Within ωB97M-V//ωB97X-D3(BJ), the loss of Cl⁻ from BCl3(OH2) on gas-phase electron attachment to leave neutral BCl2(OH2) (remark: not checked against measurements) is found to have a reaction threshold energy from thermochemistry at 0 K of 1.49 eV.
an extra La atom in hydrogenated amorphous silicon carbide (SiC:H) with 42% H (charge +3, Fermi level at mid-gap, mean over cells' lowest sites) was studied in PBEsol on r2SCAN geometries (remark: not checked against measurements; the glass is a bond-switching model), where its solution energy referenced to bulk La equals 2.83 eV and its solution energy relative to a free La atom equals -1.91 eV.
Within PBEsol, Pd at an interstitial site (Pd_i) in diamond cubic silicon (at the global minimum of its migration energy profile) (remark: the same calculation in r2SCAN missed its lab check) is found to have an isotropic elastic dipole in charge state 0 (positive for lattice expansion) of 4.2 eV.
Within RPBE//rev-vdW-DF2, an adlayer of AlF on Mo(111) (1.2 nm² cell) (remark: not checked against measurements) is found to have an adsorption energy per adsorbate averaged over the adlayer, 13.3 per square nanometre, negative if bound of -2.42 eV.
Cu substituting for Co at the coincidence interface of Si-terminated CoSi2(111) with β-Si3N4(0001) (1 solute per 0.49 nm², 4:1 surface unit cell match, twist angle 0°, Si3N4 strain -1.2% and -1.2%) was studied in r2SCAN (remark: not checked against measurements; an idealized interface, with no sites tried inside the Si3N4; the fracture surfaces are metastable), where its bulk-to-free-surface segregation energy of a substitutional solute, bulk CoSi2 to CoSi2 fracture surface (negative ⇒ segregation favoured) equals -0.58 eV.
Ti on In's site in zinc-blende InAs (space group F-43m) (charge +1, no free-carrier scattering, 1e20 defects/cm³) was studied in r2SCAN + T-matrix and Boltzmann transport (remark: this method missed its lab check on dopants that give free carriers; the defect's scattering is probably a little low; the host's gap nearly or wholly closes in this functional), where its average phonon-defect scattering rate at 0.5 THz due to force-constant changes only equals 0.093 ns⁻¹, its average phonon-defect scattering rate at 1 THz due to force-constant changes only equals 3.1 ns⁻¹, its average phonon-defect scattering rate at 1.5 THz due to force-constant changes only equals 23 ns⁻¹ and its average phonon-defect scattering rate at 2 THz due to force-constant changes only equals 52 ns⁻¹.
F interstitial in amorphous In-Zn-O (In:Zn = 1:3) (fluoride site in the -1 state, F–cation distances 2.00 Å (Zn), 2.36 Å (In), 2.47 Å (In), EF at the CB edge, vs. ½F2) was studied in HISS (remark: a learned potential made the glass; not checked against measurements; one site in one model), where its defect formation energy, q = -1 equals -3.51 eV.
Within scalar-relativistic LDA, the helium–indium neutral-atom pair in isolation (unrestricted formalism, lowest electronic state obtained) (remark: unlike r2SCAN's) is found to have a net number of unpaired spins at a separation of 0.3 Å of 1, a net number of unpaired spins at a separation of 0.35 Å of 1, a net number of unpaired spins at a separation of 0.4 Å of 1, a net number of unpaired spins at a separation of 0.45 Å of 1, a net number of unpaired spins at a separation of 0.5 Å of 1 and a net number of unpaired spins at a separation of 0.6 Å of 1.
Within scalar-relativistic MP2, the chromium–barium neutral-atom pair in isolation (unrestricted formalism, lowest electronic state obtained) (remark: less sure, as one determinant describes the pair poorly; unlike r2SCAN's) is found to have a net number of unpaired spins at a separation of 1.8 Å of 0.00.
Within transition-state theory on HSE06-D3(BJ)//r2SCAN+rVV10, the reaction O-H* + Hf(NMe2)4 → O-Hf(NMe2)3* + HNMe2 (Hf(NMe2)4 = tetrakis(dimethylamido)hafnium) at a full inhibitor layer of (dimethylamino)trimethylsilane (bound by SiMe3(NMe2) + H* → SiC3H9* + C2H7N; 3.9 per nm²), less one molecule per cell, on OH-terminated amorphous Ta2O5 (4.7 OH nm⁻²) (supercell area 1.27 nm², p_gas = 10 Pa) (remark: not checked against measurements; an unconfirmed saddle; one patch of a glass that a learned potential made; the slab has a lower form; with estimated vibrations) is found to have a log10 of the net rate per site in s⁻¹ at 150 °C, ignoring competing reactions of -3.4, a log10 of the net rate per site in s⁻¹ at 250 °C, ignoring competing reactions of -3.8 and a log10 of the net rate per site in s⁻¹ at 350 °C, ignoring competing reactions of -4.1.
An O atom (bonded to 1 Ti at 1.85 Å and 2 Zr at 2.11 to 2.29 Å; 1.1 Å from the defect's centre; 2.0 Å into the monoclinic ZrO2(010) from the electrode's outer plane) at an O vacancy (2.0 Å into the monoclinic ZrO2(010) from the electrode's outer plane) in a stack of monoclinic ZrO2(010) sandwiched between TiN(001) electrodes with an excess of 5.5 O atoms/nm² was studied in r2SCAN ΔSCF (remark: atoms' shifts narrowly missed their lab check; one small model of the interface; includes a wider rearrangement of the stack; atoms move off their sites; the defect has rebonded away from its first site; the shift's zero is unsure by a few tenths of an eV), where its O 1s binding energy minus its mean over atoms 3 to 5.5 Å from the metal in monoclinic ZrO2(010) without the defect equals -0.45 eV.
Within r2SCAN-D4//ωB97X-D3(BJ), the entrance-channel complex of the gas-phase Si(CH3)3(OCH3) + HOSiH2OSiH2OH → Si(CH3)3(OSiH2OSiH2OH) + CH3OH reaction (singlet; second reactant: a molecular model of a pair of neighbouring silanols; surface modeled: silica) (remark: not checked against measurements) is found to have an enthalpy at 298 K with respect to the infinitely separated reactants of -49.8 kJ/mol.
The reaction 1/2 N2(g) → N(surface) on initially bare Ge(100), with buckled dimers (p(2×2)), after adsorbing 12.5 N per nm² (1.28 nm² cell) was studied in HSE06//r2SCAN+rVV10 (remark: r2SCAN+rVV10 missed its lab check on metals; a rebuilt layer, which a real surface needn't reach), where its mean differential reaction energy over the range from zero to this coverage equals 0.25 eV and its mean ΔE_rxn from 9.4 nm⁻² up to this coverage equals 0.21 eV.
The recoil ejection of SiH2 from the surface of HCl-modified H:Si0.5Ge0.5(100)-(2×1) (1.6 added HCl/nm², originally one H per dimer atom) (kick along the outward normal to the group SiH2 as a whole, which has 1 Si-Si and 1 Si-Ge bonds to the surface and whose Si lies 1.87 Å below the highest atom, 1.22 nm² cell at 0 K) was studied in r2SCAN molecular dynamics (remark: not checked against measurements), where its estimated final outward KE of escaped SiH2 following a recoil of 5.673 eV equals 0.09 eV and its estimated final outward KE of escaped SiH2 following a recoil of 7.178 eV equals 1.87 eV.
A free-standing 0.66 nm diameter [110] nanowire of NbP (space group I41md) (10 atoms per repeat, as Nb5P5, 300 K, current along the wire) was studied in RPBE on rescaled r2SCAN geometries (remark: not checked against measurements; partly reconstructed from the ideal cut), where its ballistic conductance Gb equals 3.42 G₀, its area-specific ballistic conductance G_bal/A equals 0.772 ×10¹⁵ S/m², its ballistic conductance per unit area relative to bulk equals 11.3 and its fraction of bulk conductivity at the same constant scattering time equals 12.2.
Within r2SCAN+rVV10, wurtzite AlN(0001) sandwiched between short-circuited Hf(0001) electrodes (8 cation planes thick, hcp Hf strained to fit the film, single domain, planes counted from the interface that the polarization points away from) (remark: not checked against measurements; an interface reacted) is found to have a local density of states at the Fermi energy in cation plane 7 of 0.0054 per eV per cation and a local density of states at the Fermi energy in cation plane 8 of 0.015 per eV per cation.